* hydrogen-passivated germanium (110) surface, reaction SnH4(g) + H* → SnH3* + H2(g) (exchange with a surface group; the two bonds swap partners) at a surface Ge atom, 1.36 nm² cell: ωB97M-V//r2SCAN+rVV10 with a CCSD(T) cluster correction (remark: not checked against measurements) activation barrier (from the adsorbed state) 2.19 eV, transition-state energy (relative to the separated reactants) 1.97 eV, overall barrier (largest rise from any state to a later one, desorption included) 2.19 eV
* monoclinic HfO2 in P21/c, W on Hf's site next to interstitial O, charge 0, atom: O with 1 W at 1.97 Å, 2 Hf at 2.22 to 2.28 Å and 4 O at 2.26 to 2.51 Å, part of the defect: PBEsol ΔSCF on r2SCAN geometries (remark: such values missed their lab check) core-level O 1s binding-energy shift (relative to the mean over O's sites in the perfect crystal) -0.44 eV
* single Ru adatom on diamond(111), with one H on each top C atom: r2SCAN+rVV10 (remark: this method missed its lab check on barriers; it has partly or wholly broken a bond of the surface; assumes that the spin changes freely along the path) hopping diffusion barrier in the easiest direction 0.705 eV
* amorphous In-Zn oxide (In:Zn = 1:1), Zn atom (bonded to 5 O; 3.69 Å from the defect) at an O vacancy holding one H (charge -1; as H on metal; the missing O was bonded to 1 In and 3 Zn; nearest metals Zn at 1.8 Å, Zn at 2.1 Å, In at 2.2 Å, Zn at 2.4 Å and Zn at 3.3 Å): HSE06 on r2SCAN geometries (remark: such values missed their lab check; a learned potential made the glass; it may ionize in a larger cell; metals trap two of the electrons, and in HSE06 such forms are almost never as stable as charge +1) quadrupole coupling C_Q of ⁶⁷Zn -17.0 MHz